Calculated properties

Task: estimate the rev-vdW-DF2 result for an ordered monolayer of the carboxylic acid C12H22O2 (R-COOH → RCOO* + ½ H2, R = undec-10-enyl) on bare Ta(110) substrate (molecular coverage 3.72 nm⁻², 2 per periodic cell) (remark: this kind of calculation missed its lab check; such tilts were far too large; a carboxylate has bent over, and binds through its carbon too).
Answer: average chain tilt angle with respect to the surface normal 50.5 °

Task: estimate the rev-vdW-DF2 result for the surface reaction Hf(NH$_{3}$)Br_ads → HfBr_ads + NH$_{3}$_ads at the Hf/N-terminated (100) surface of HfN.
Answer: d$_{TS}$(Hf-N), breaking bond 3.71 Å, modulus of the imaginary harmonic frequency of the transition structure on a rigid slab 193 cm-1, net Bader charge of the adsorbate at the transition state -0.21 e and ZPE correction to the forward barrier -0.04 eV

Q: What does r2SCAN+rVV10//rev-vdW-DF2 give for *SiCl$_{4}$ → *SiCl$_{3}$ + *Cl over Mo(111) (remark: the same calculation in rev-vdW-DF2 missed its lab check; it probably has a faster way to split; no saddle, as the path falls straight to the products; a reactant or product has no intact minimum; further bonds break past the saddle)?
A: The energy of the highest point on the proposed path relative to the gas-phase reactant is -0.83 eV.

Task: estimate the binary-encounter-Bethe (BEB) theory on G0W0 levels//ωB97X-D3(BJ) result for gaseous GaH2(OSiMe3) (name: dihydrido(trimethylsiloxo)gallium) (remark: not checked against measurements).
Answer: electron-impact total ionization cross section (TICS) at 100 eV 17.9 Å², electron-impact total ionization cross section (TICS) at 200 eV 14.3 Å², electron-impact total ionization cross section (TICS) at 500 eV 8.58 Å² and electron-impact total ionization cross section (TICS) at 1000 eV 5.29 Å²

Task: estimate the r2SCAN result for a Zn atom (bonded to 5 O; 2.54 Å from the defect) at interstitial H (charge +1; as a hydroxyl; nearest metals Ga at 2.2 Å, Zn at 2.4 Å, Zn at 2.4 Å, Zn at 2.5 Å and In at 2.7 Å) in a-InGaZnO$_{4}$ (cooling rate 3 K/ps) (remark: such values missed their lab check; a learned potential made the glass).
Answer: ⁶⁷Zn quadrupole coupling C_Q (eQV_zz/h) -10.8 MHz and η (EFG) 0.67

Q: What does HSE06 give for a complex of interstitial hydrogen and a calcium dopant on a hafnium site (H$_\text{i}$–Ca$_\text{Hf}$) in monoclinic HfO$_{2}$ (space group P2$_{1}$/c) (N↑ − N↓ equivalent to 1 μB at q = -2 and 0 μB at q = -3, higher-lying local minimum at q = -2) (remark: one charge is never the lowest (negative U); the pair isn't bound at some charges)?
A: The (2-/3-) level relative to the valence band maximum is 3.01 eV and the (2-/3-) level's depth below the conduction band minimum is 2.71 eV.

Task: estimate the LDA on r2SCAN+rVV10 geometries result for an unsupported 6-cation-layer (010) slab cleaved from ferroelectric o-ZrO$_{2}$ (Pca21) (polar c axis, 1 × (3 O → 2 N) per 27 Å² cell on each surface) (remark: not checked against measurements; the bare film is only metastable).
Answer: ΔE$_{rxn}$ for the bare film reacting with NH$_{3}$ to release H$_{2}$O, per 3 O exchanged for 2 N (negative = exothermic) 4.740 eV

Task: estimate the DD-PBE0 result for interstitial H in amorphous In-Ga-Sn oxide (In:Ga:Sn = 1:1:1) (mean over sites) (remark: a learned potential made the glass; not checked against measurements; some of its traps are shallow in r2SCAN, and may ionise in a larger cell).
Answer: (+/-) level's depth below the conduction band minimum -0.29 eV and position of the +1/-1 charge-state transition below the conduction band bottom, once each charge state has taken any downhill hop -0.30 eV

Task: estimate the rev-vdW-DF2 result for an ordered monolayer of the carboxylic acid C13H26O2 (R-COOH → RCOO* + ½ H2, R = dodecyl) on adsorbate-free TiC(100) (molecular coverage 5.36 nm⁻², 1 per periodic cell).
Answer: count of tail torsion angles in the gauche state 0 per cell, average number of bonds to the surface 2 per molecule and average length of the bonds between the molecule's oxygen and surface titanium 2.06 Å

Task: estimate the TASK on r2SCAN+rVV10 geometries result for a shorted FeCAP made of (001)-oriented Pca21 HfO$_{2}$ and (0001)-oriented, tungsten-terminated WN electrodes (8 cation layers, mismatch taken up by straining the NiAs-type WN, abrupt interfaces, no domain walls, P = 0 taken at cubic fluorite) (remark: not checked against measurements; the electrode is strained by up to 6.7%).
Answer: electric field in the film perpendicular to the interfaces (positive in the polarisation direction) 3.2 MV/cm

Task: estimate the r2SCAN+rVV10 + harmonic transition-state theory on rescaled rev-vdW-DF2 geometries and vibrations result for inward diffusion of S at the Ru(10-11) surface (1.5 S atoms/nm², from its most stable site on the surface to that 2.15 to 4.3 Å deep) (remark: not checked against measurements; the saddle leads to a state with a displaced host atom).
Answer: log₁₀ k (T = 200 °C, k in s⁻¹) -54.4, log₁₀ k (T = 300 °C, k in s⁻¹) -42.7 and log₁₀ k (T = 400 °C, k in s⁻¹) -34.5

Task: estimate the HSE06 result for a complex of substitutional tellurium and substitutional boron (Te$_\text{Si}$–B$_\text{Si}$) in Si (charge 0, spin 1/2, about Cs symmetry, nucleus: B with 3 Si at 2.07 Å and 1 Te at 2.40 Å, part of the defect, 4.24 Å from the atom with the most spin) (remark: the cell is far too small for this state; sensitive to the k-mesh).
Answer: ¹¹B quadrupolar coupling constant C$_{Q}$ 2.47 MHz, quadrupole asymmetry parameter 0.00, Voronoi spin population of the atom 0.046 electrons, s-orbital spin population in the atom's PAW sphere 0.001 electrons and spin-up minus spin-down p occupation in the atom's PAW sphere 0.019 electrons

Q: What does RPBE//r2SCAN+rVV10 give for the reaction H(g) → H(surface) on H-saturated 4H-SiC(000-1) (one H on each topmost C) after 6.1 H/nm² of adsorption (in-plane supercell area: 0.98 nm2) (remark: r2SCAN+rVV10 missed its lab check on metals; a rebuilt layer, which a real surface needn't reach; on the hexagonally stacked one of this polytype's two terraces)?
A: The cumulative average reaction energy up to this coverage, starting from zero is -2.11 eV.

Task: estimate the LAK on r2SCAN geometries result for O-doped AlP (F-43m, 3.8×10²⁰ cm⁻³, 1.56% of P sites substituted) (ordered doping, neutral 3m-symmetry centers, lattice parameters constrained to undoped r2SCAN values, excluding spin-orbit coupling) (remark: not checked against measurements).
Answer: proportion of the CBM wavefunction residing on O 1.1 % and spin splitting at the bottom of the conduction band (E$_{minority}$ − E$_{majority}$) -0.060 eV

Task: estimate the r2SCAN result for a Zn atom (bonded to 4 O; to 5 O without the defect; 2.61 Å from the defect) at an O vacancy with one H 2.3 Å away (charge -1; as H on metal; the missing O was bonded to 1 Ga and 3 Zn; the metals nearest to the vacant site are Ga at 1.5 Å, Zn at 1.7 Å, Zn at 1.7 Å, Zn at 2.6 Å and In at 3.4 Å) in amorphous In-Ga-Zn oxide (In:Ga:Zn = 1:3:6) (remark: such values missed their lab check; a learned potential made the glass; metals trap two of the electrons, and in HSE06 such forms are almost never as stable as charge +1).
Answer: ⁶⁷Zn quadrupole coupling C_Q (eQV_zz/h) 16.8 MHz and η (EFG) 0.39

Task: estimate the r2SCAN ΔSCF result for Al on Y's site next to N on O's site in cubic Y2O3 (space group Ia-3) (charge -1, on the Y site with 6 O at 2.25 to 2.33 Å, atom: N with 1 Al at 1.91 Å and 3 Y at 2.32 to 2.38 Å, part of the defect) (remark: such values missed their lab check).
Answer: N 1s XPS chemical shift vs. N on the O site (q = -1) 0.34 eV, initial-state contribution to the N 1s core-level shift relative to substitutional N on the O site in charge state -1 0.27 eV and N 1s XPS shift due to final-state effects (referenced to nitrogen substituting for oxygen in the -1 charge state) 0.07 eV

Task: estimate the optB88-vdW//rev-vdW-DF2 result for I atom transfer from adsorbed CH$_{3}$I to the Si-terminated Mo$_{5}$Si$_{3}$(110) surface, leaving CH$_{3}$* (remark: not checked against measurements).
Answer: reaction energy relative to isolated adsorbed species, without coadsorbate interactions -1.63 eV

Task: estimate the optB88-vdW on rev-vdW-DF2 geometries result for an ordered monolayer of the alkyne C10H18 (R-C≡CH → RCC* + ½ H2, R = octyl) on bare Ni(111) substrate (molecular coverage 4.81 nm⁻², 1 per periodic cell) (remark: this kind of calculation missed its lab check; such changes were mostly too negative; noisy by about 0.05 eV).
Answer: overlayer-induced change in work function ΔW -1.45 eV

Task: estimate the LAK on r2SCAN geometries result for SrTiO$_{3}$ in the cubic Pm-3m structure with 3.7% of the Ti atoms replaced by Ge (6.2×10²⁰ cm⁻³) (non-SOC calculation, ordered array of neutral impurities, host at its undoped r2SCAN lattice constants) (remark: not checked against measurements).
Answer: doping-induced energy shift of the bottom level of the split CB edge manifold 0.023 eV, CB-edge spectral weight in the lowest split level 88 %, E(2nd-lowest split CBM level, doped) − E$_{CBM}$(undoped) 0.223 eV and Bloch spectral weight of the next-to-lowest level of the split CB edge 9 %

Q: What does r2SCAN give for an O atom (bonded to 2 Ga and 1 Zn; 2.59 Å from the defect) at interstitial H (charge -1; as H on metal; nearest metals Zn at 1.6 Å, Zn at 1.6 Å, Ga at 2.7 Å, Ga at 3.0 Å and Ga at 3.4 Å) in amorphous Ga-Zn oxide (Ga:Zn = 1:1) (remark: such values missed their lab check; a learned potential made the glass; usually not the lowest form at this charge; includes a lasting rearrangement of the glass)?
A: The ¹⁷O C_Q is 5.96 MHz and the η (EFG) is 0.26.

Q: What does CCSD(T)//ωB97X-D3(BJ) give for the gas-phase dissociative ionization e⁻ + InMe2(iBu) → InMe2 + iBu⁺ (rearranged) + 2 e⁻ (remark: not checked against measurements)?
A: The thermodynamic threshold (T = 0 K) is 9.23 eV.

Task: estimate the r2SCAN+rVV10 result for a shorted capacitor of polar (Pca21) Hf0.5Zr0.5O2 (001) between Ti-ended TiN(111) electrodes (8 cation planes thick, ordered alloy, rock-salt TiN strained to fit the film, abrupt single-domain model, polarization counted from cubic fluorite, with W in place of the metal of the electrode's first plane at its top interface, polarized toward the top interface) (remark: the same calculation in HSE06 missed its lab check).
Answer: φ$_{Bn}$ at the interface where P points from the electrode into the film 0.97 eV, Φ$_{n}$ (P pointing toward the interface) 1.60 eV, hole barrier height for polarization directed away from the interface 3.64 eV and hole Schottky barrier height with polarization pointing toward the interface 3.01 eV

Task: estimate the r2SCAN result for an O atom (bonded to 1 In and 2 Ga; 3.85 Å from the defect) at an O vacancy holding one H (charge -1; as H on metal; the missing O was bonded to 3 Ga; nearest metals Ga at 1.6 Å, In at 2.2 Å, Ga at 2.3 Å, Ga at 2.9 Å and Ga at 3.4 Å) in amorphous InGaO_x (In/Ga = 1/2) (remark: not checked against measurements; a learned potential made the glass; metals trap two of the electrons, and in HSE06 such forms are almost never as stable as charge +1; without the cell's charged background, about 0.2 eV higher per unit of positive charge; with the core hole its sign may differ).
Answer: initial-state O 1s core-level binding energy shift relative to the O average in the defect-free film 0.09 eV and initial-state O 1s core-level shift (CLS) from the same atom's binding energy in the pristine structure -0.51 eV

Q: What does harmonic transition-state theory on optB88-vdW//rev-vdW-DF2 give for the H-elimination step cyclo[C(CCH$_{2}$)CHCHCHCH]* → cyclo[C(CCH$_{2}$)CCHCHCH]* + H* on a CoSi$_{2}$(110) slab with Co/Si termination (remark: the same calculation in rev-vdW-DF2 missed its lab check on barriers)?
A: The decadic logarithm of the forward rate coefficient in s⁻¹ at 200 °C is 8.4, the decadic logarithm of the forward rate coefficient in s⁻¹ at 300 °C is 9.4, the decadic logarithm of the forward rate coefficient in s⁻¹ at 400 °C is 10.1, the log10 of the backward rate constant in site⁻¹ s⁻¹ at 300 °C and unit coverages is 7.1 and the log10 γ at 300 °C, γ = reaction probability per gas-surface collision is 0.0.